When electrons in Ba2MgBiSb in Cmc21 is calculated with HSE06 + spin-orbit coupling, the thermoelectric power at 600 K and a carrier density of 1e+18 cm⁻³ is -491 μV/K, the thermoelectric power at 600 K and a carrier density of 1e+19 cm⁻³ is -297 μV/K, the thermoelectric power at 600 K and a carrier density of 1e+20 cm⁻³ is -126 μV/K and the thermoelectric power at 600 K and a carrier density of 1e+21 cm⁻³ is -50 μV/K. We ran DFT (r2SCAN) on BaIr2In9 in P6/mmm and found that its plasma frequency is 2.8 eV, its root-mean-square Fermi velocity is 0.69 ×10⁶ m/s, its Allen–Dynes logarithmically averaged phonon energy is 7.8 meV, its λ-weighted rms phonon frequency √⟨ω²⟩ is 10 meV, its Eliashberg function moment 2∫ω α²F(ω) dω is 25 meV² and its phonon energy at which the cumulative electron-phonon coupling λ(ω) reaches half its total is 8.2 meV. When Cu2InGaS4 in I-4 is calculated with DFT (r2SCAN), the refractive index n⊥ for polarisation normal to c is 2.814 and the refractive index for light polarized along the c axis is 2.799. We ran DFT (r2SCAN) on YIrO5 in C2/c and found that its formation energy from the elements is -1.68 eV per atom. We ran r2SCAN and r2SCAN+rVV10 on defect chalcopyrite HgIn2Te4 (remark: signs depend on the cell's orientation) and found that its ionic Pockels coefficient r41 is -1.69 pm/V, its ionic Pockels coefficient r63 is -0.75 pm/V, its ionic Pockels coefficient r51 is 0.19 pm/V and its ionic Pockels coefficient r13 is 0.01 pm/V. When ThP2S6 in P42/m (at 600 K) is calculated with r2SCAN+rVV10, the frequency below which phonons contribute 50% of κL in 100 nm grains is 32 cm⁻¹ and the frequency below which phonons contribute 90% of κL in 100 nm grains is 146 cm⁻¹. We ran DFT (r2SCAN) on NaYGeO4 in Pnma (600 K) and found that its lattice thermal conductivity κL is 2.6 W/m·K, its lattice thermal conductivity κl in the absence of isotopic disorder is 2.7 W/m·K, its lattice thermal conductivity κL for 100 nm grains is 2.2 W/m·K, its phonon thermal diffusivity Dph is 0.95 mm²/s, its constant-volume heat capacity is 2.78 MJ/(m³ K) and its mode-heat-capacity-weighted average anharmonic linewidth as a percentage of frequency is 4.5. We ran DFT (r2SCAN) on Ca2Zn2P3 in C2/m (300 K) and found that its 100 × F_cubic/F_harmonic at classical thermal displacements is 21, its percentage contribution of four-phonon processes to the scattering of heat-carrying phonons is 6 and its coherence contribution to lattice thermal conductivity in percent is 8.